Calculated properties

compound, symmetry, system, method, surface energy [J/m²]
monoclinic HfTiSiGe, No. 11, "(010) face, 3.7-Å-thick slab", MACE-MPA-0 (machine-learned potential), 1.6
tetragonal GdAg2, No. 139, "(110) face, 13.0-Å-thick slab", r2SCAN, 0.9